Calculated properties

According to SOGGA, the (100) face of tetragonal NbSiY (space group P4/nmm) (7.9 Å film) has a mean density of states in a window of roughly ±0.2 eV centred on E_F of 0.962 states/eV per atom.
According to HISS, the (10-10) face of hexagonal Mg2MnNi3 (space group P63/mmc) (12.7 Å film) (remark: doubtful: it includes the strain energy of another functional's geometry) has a γ_surf of 1.01 J/m².
At the HISS level, the (010) face of monoclinic Cs2F4O2W (space group C2/m) (6.1 Å film) (remark: doubtful: it includes the strain energy of another functional's geometry) shows a γ_surf of 0.17 J/m².
According to r²SCAN, tetragonal BrClCs2F4Pt (space group I4mm) (remark: doubtful: the cell and its end members may not have kept one structure) has an alloy formation enthalpy from the I4/mmm parent compounds Cs2PtF4Cl2 and Cs2PtF4Br2 of 0.815 meV atom⁻¹.
According to r2SCAN-L, orthorhombic Ge2PdPt5Si (space group Amm2) (remark: doubtful: it includes the strain energy of another functional's geometry) has an enthalpy of formation of -0.43 eV atom⁻¹.
According to r²SCAN, neutral Ga_{Sb} in tetragonal As4Ga5Sb (space group I-4) (40-atom cell) has an average outward displacement of the defect's nearest neighbors of -0.157 Å and a maximum host-atom displacement of 0.158 Å.
At the HSE06 level, Ta_{Hf} in orthorhombic Bi4HfZr3 (space group Pmmn) (1 in 4) shows a substitution energy of 1.16 eV.
At the SevenNet-l3i5 (machine-learned potential) level, hexagonal Ba2CuLiP2 (space group P-6m2) shows an enthalpy of formation of -0.83 eV atom⁻¹.